compound & system & method & remark & result \\
\hline
gaseous GeMe3(NCO) & name: (isocyanato)trimethylgermane & ωB97M-V//ωB97X-D3(BJ) & not checked against measurements & first vertical ionization energy 10.04 eV; adiabatic ionization energy 9.49 eV \\
plasma-free, thermal ALD of MnP-type RhSi on its own Si-terminated (011) face (indexed with b < a < c), dosing Rh(CH2CHCH2)(CO)2, next SiHCl3 and finally H2 & doses: 10 Pa for 2 s then 100 Pa for 10 s then 100 Pa for 10 s, with 5 s purges & a mean-field microkinetic model on rev-vdW-DF2 (worse than guessing on published processes) & this model missed its lab check; growth from the precursor alone may be false; the model has no sink for the precursor's carbon, so any that stays limits growth; self-limited growth, off the film's composition & net Rh loading per cycle at T = 200 °C 2.7 atoms/nm²; net Si loading per cycle at T = 200 °C 0.30 atoms/nm²; net Rh loading per cycle at T = 300 °C 8.7 atoms/nm²; net Si loading per cycle at T = 300 °C 2.0 atoms/nm² \\
one Cr atom on free-standing pristine graphene, at 4% biaxial tension & - & HSE06+rVV10 on r²SCAN+rVV10 geometries & the same calculation in r2SCAN+rVV10 missed its lab check & depth of the deepest binding site below the free-atom energy (positive if bound) 0.43 eV; transition-state energy for penetration relative to the free atom 6.05 eV \\
an isolated pair of neutral Sc and Pt atoms & lowest electronic state found, spin-unrestricted & scalar-relativistic Hartree-Fock & unlike r2SCAN's & difference between the numbers of majority- and minority-spin electrons at 0.45 Å 3 \\